Calculated properties

CaMg7O2F12 (Pm); BLYP (remark: doubtful: it includes the strain energy of another functional's geometry); formation enthalpy -3.49 eV atom⁻¹
LiSe (P63/mmc); GGA-PBEsol; formation enthalpy -0.89 eV atom⁻¹
InAlPAs (R3m); GGA-PBE; formation enthalpy -0.36 eV atom⁻¹
BiSbSTe2 (R3m); PBE+D3(BJ); formation enthalpy -0.27 eV atom⁻¹
WTaSeTe3 (Pm); WC; formation enthalpy -0.25 eV atom⁻¹
MgHgI4 (P21/m), two-dimensional (2D) nanosheet, 1L; PET-OMAD-S+D3(BJ) (machine-learned potential); formation enthalpy -0.82 eV atom⁻¹
Li4Mn3FeAs4O16 (Pm); r²SCAN (remark: not the ground state); formation enthalpy -1.81 eV atom⁻¹
K5AuAs2 (P63/mmc); GGA-PBEsol; formation enthalpy -0.42 eV atom⁻¹
LuSc3Ga2Al2O12 (R3); r²SCAN; formation enthalpy -3.22 eV atom⁻¹
CaAl2C2 (P2/m); PET-MAD-S 1.6 (machine-learned potential); formation enthalpy 0.08 eV atom⁻¹
Ag6AsPS8 (Pm); r²SCAN (remark: doubtful: it includes the strain energy of another functional's geometry); formation enthalpy -0.21 eV atom⁻¹
tetragonal ZrO2; GGA-PBEsol (remark: doubtful: it includes the strain energy of another functional's geometry); formation enthalpy -3.52 eV atom⁻¹ [experiment: ZrO2 (phase not stated): formation enthalpy -259 kcal/mol, or -3.74 eV/atom (298 K)]
Pt3Se5S (R3); PBE+D3(BJ); formation enthalpy -0.38 eV atom⁻¹
Sc3AlN4 (Pmmm); MACE-MPA-0 (machine-learned potential); formation enthalpy -1.70 eV atom⁻¹
PdNi6AgIn4 (Pmm2); SevenNet-0 (machine-learned potential); formation enthalpy -0.05 eV atom⁻¹
MgPtO2 (R-3m); GGA-PBE; formation enthalpy -1.45 eV atom⁻¹